Computed values

monoclinic WMo<sub>2</sub> (No. 12), -2% biaxial strain in the (001) plane
functional: EAM (force field)
energy relative to the unstrained cell: 20.76 meV/atom
mean in-plane stress, positive in tension: -10.85 GPa